| Crystal | Symmetry | Method | Formation energy from the elements [eV/atom] |
|---|---|---|---|
| K3NaCr2Cl9 | P-3m1 | r²SCAN+U+rVV10 | -1.8 |
| AgFe3(CO3)4 | R32 | r²SCAN+U | -1.5 |
| Ga₆Al intermetallic | P4/nbm | r2SCAN | 0.1 |
| PdPt₂Cu intermetallic | R3̄m | r2SCAN | -0.1 |
| CsCuFe2Cl8 | C2/m | r²SCAN+U+rVV10 | -1.2 |
| lanthanum gold silicide La₃Au₂Si₃ | Cmcm | r2SCAN | -0.9 |
| potassium copper manganese bromide KCuMnBr₅ | C2/c | r²SCAN+U+rVV10 | -1.1 |
| C₁₃H₁₀ClNO₃S | P1̄ | r²SCAN+rVV10 | -0.2 |
| VFe₂Pt₃ intermetallic | P4/mmm | r2SCAN | -0.4 |
| C14H16CdI2N4O2 | C2/c | r²SCAN+rVV10 | -0.2 |
| aluminum chromium selenide Al₂Cr₄Se₉ | P3̄c1 | r2SCAN | -0.8 |
| La3CuSn2 | Pnma | r2SCAN | -0.7 |
| CmHI₂ | R3m | r²SCAN+rVV10 | -1.3 |
| V-phase Nb₄Ni₄Si₇ | - | r2SCAN | -0.7 |
| CaAg6Ge2 | P4/mmm | r2SCAN | -0.2 |
| KCu(HSeO3)2Br | P2/c | r2SCAN | -1.0 |
| AgScSnS3 | Pnma | r2SCAN | -1.1 |
| YScS | Pmmn | r2SCAN | -1.4 |
| calcium lanthanum yttrium arsenide CaLa₂YAs₄ | P2/m | r²SCAN+rVV10 | -1.6 |
| cesium barium technetium oxide Cs₃BaTc₂O₈ | P3̄m1 | r2SCAN | -2.0 |
| gallium plutonium sulfide GaPu₃S₆ | Cmc2₁ | r2SCAN | -1.8 |
| titanium ruthenium arsenide TiRuAs | Ima2 | r2SCAN | -0.8 |
| titanium rhodium zinc silicide TiRh₄Zn₂Si | P4/mmm | r2SCAN | -0.8 |
| gadolinium nickel arsenide Gd₂Ni₁₂As₇ | P6̄ | r2SCAN | -0.5 |
| strontium nickel carbide Sr₃NiC₄ | C2/m | r2SCAN | -0.2 |
| scandium hafnium niobium carbide ScHf₂NbC₄ | P2/m | r2SCAN | -0.9 |
| potassium iridium oxide K₄IrO₄ | C2/m | r2SCAN | -1.4 |
| lanthanum tin silicide La₄Sn₅Si₂ | P2/m | r2SCAN | -0.7 |
| La₄PdSn₈ intermetallic | Pmm2 | r2SCAN | -0.8 |
| Au₃Sn intermetallic | I4/mmm | r2SCAN | 0.0 |
| potassium neodymium samarium sulfide K₂NdSmS₄ | P2/m | r²SCAN+rVV10 | -2.2 |
| strontium manganese oxide Sr₁₃Mn₈O₃₀ | P1̄ | r²SCAN+U | -2.6 |